First-principles data

According to LAK on r2SCAN geometries, a Zn atom (neighbours O at 1.94, 2.01 and 2.13 Å; H at 1.66 Å; nearest metal In at 3.02 Å; 1.48 Å from the defect) at an O vacancy holding one H (charge -1; as H on metal; the missing O was bonded to 1 In, 1 Ga and 1 Zn; nearest metals Zn at 1.5 Å, Ga at 2.0 Å, In at 2.8 Å, In at 3.2 Å and Ga at 3.3 Å) in a-InGaZnO4 model prepared by cooling at 270 K/ps (remark: such values missed their lab check; a learned potential made the glass; it may ionize in a larger cell; metals trap two of the electrons, and in HSE06 such forms are almost never as stable as charge +1) has a ⁶⁷Zn quadrupole coupling C_Q (eQV_zz/h) of 24.8 MHz and a quadrupolar asymmetry parameter ηQ of 0.43.